At the LDA (VWN) level, ScSI (#166) shows a computed energy gap of 1.5 eV.
At the DFT-HSE06 level, aluminum arsenide (ε_biax = -2% in the (111) plane) shows a computed energy gap of 2.0 eV. Experimentally, unstrained AlAs (F-43m) has a band gap of 2.17 eV (298 K).
According to r2SCAN+D3(BJ)-ATM, MgCdZn2SeS3 (#8) has a computed energy gap of 2.4 eV.
According to DFT-HSE06, LiAlTe2 (I-42d) has a computed energy gap of 3.1 eV.
According to optB86b-vdW, NiAl2S4 (#12) has a computed energy gap of 0.2 eV.
At the AM05 level, Ti4NbMo3N4 (I4mm) shows a computed energy gap of 0.0 eV.
At the DFT-HSE06 level, Ag2Au2SnPbO4 (#5) (ε_biax = -1% in the (001) plane) shows a computed energy gap of 1.4 eV.
At the SCAN level, Pt4Si3Ge (#160) shows a computed energy gap of 0.0 eV.
At the r2SCAN0 level, RbNa2AgO2 (Pnnm) (on the lattice of RbNa2AuO2) shows a computed energy gap of 4.1 eV.
At the HISS level, GaAl4AsSb4 (#160) (ε_biax = +3% in the (0001) plane) shows a computed energy gap of 0.4 eV.
According to DFT-HSE06, BaSn2O3 (C2/c) has a computed energy gap of 1.7 eV.
According to DFT-HSE06, Ba4SeTe3 (#65) has a computed energy gap of 2.3 eV.
At the HSE12 level, lanthanum disulfide (#12) shows a computed energy gap of 3.1 eV.
According to DFT-HSE06, Fr2LuAgBr6 (#225) (+1.5% axial strain in the [110] direction) has a computed energy gap of 4.2 eV.
At the DFT (LDA) level, BaCu2O2 (#141) (external pressure of 3 GPa) shows a computed energy gap of 1.4 eV.
According to DFT-r2SCAN, monoclinic barium carbonate has a computed energy gap of 5.0 eV.
According to PBEsol+SOC, NiRh5 (#187) has a computed energy gap of 0.0 eV.
At the DFT-PBEsol level, InAl2P2N (#119) shows a computed energy gap of 0.3 eV.
At the DFT-r2SCAN level, Na6OTe2 (P-3m1) shows a computed energy gap of 2.0 eV.
According to TM, Mo4CuGa (#97) has a computed energy gap of 0.0 eV.
According to BEEF-vdW, RbMgAsBr6 (#149) has a computed energy gap of 3.0 eV.
According to HLE17, Pb2BiNbO6 (#12) has a computed energy gap of 2.3 eV.
According to PBEsol+DMFT, L12 VPd3 (ε_biax = +0.8% in the (111) plane) (remark: not the ground state) has a computed energy gap of 0.0 eV.
At the DFT-HSE06 level, Na3LiH4Te4 (#1) shows a computed energy gap of 3.3 eV.
According to DFT-HSE06, Ti3Mo (Imma) has a computed energy gap of 0.0 eV.
At the DFT-r2SCAN level, Sr2CdAsSb (#36) (ε_biax = +0.5% in the (010) plane) shows a computed energy gap of 0.7 eV.
According to r2SCAN+rVV10, TiNiCuAl (F-43m) (+1% biaxial strain in the (001) plane, other dimensions held) has a computed energy gap of 0.0 eV.
According to DFT-HSE06, CuPtAg4 (C2/m) has a computed energy gap of 0.0 eV.
According to HSE12s, Ti3Ir2NiZnAl2 (#38) has a computed energy gap of 0.0 eV.
According to HISS, W2RuCu (Cmmm) (on the lattice of W2RuPt) has a computed energy gap of 0.0 eV.
According to DFT-HSE06, Ba2ZnCd (P4/mmm) (on the lattice of Ba2ZnIn) has a computed energy gap of 0.0 eV.
At the M08-HX level, InAl3As4 (I-42m) (on the lattice of InAl3P4) shows a computed energy gap of 3.9 eV.